Ti5Si3 in P63/mcm, F trapped at a vacancy of Ti, the lowest of the inequivalent Ti sites, F next to 5 Ti by r²SCAN -> vibrational energy ħω of F in the fixed host (lowest of three modes) 30 meV, vibrational energy ħω of F in the fixed host (middle of three modes) 32 meV, vibrational energy ħω of F in the fixed host (highest of three modes) 35 meV
Ti$_{2}$AlC in P6$_{3}$/mmc, #194, F at a vacancy trap on the C sublattice, F at a site neighboring 6 Ti by r²SCAN -> vibrational energy ħω of F in the fixed host (lowest of three modes) 34 meV, vibrational energy ħω of F in the fixed host (middle of three modes) 43 meV, vibrational energy ħω of F in the fixed host (highest of three modes) 43 meV